1. CaN6 in Fddd: PBEsol+D3(BJ) theoretical Eg 3.51 eV
2. ordered Hf0.25Ti0.75N in Pmmm: PBEsol theoretical Eg 0.00 eV
3. HRhSe2 in Pmn2_1, on the lattice of HRhS2: HSE12 theoretical Eg 0.73 eV
4. ZrTl2Cl4Br2 in C2/m: DSH theoretical Eg 5.23 eV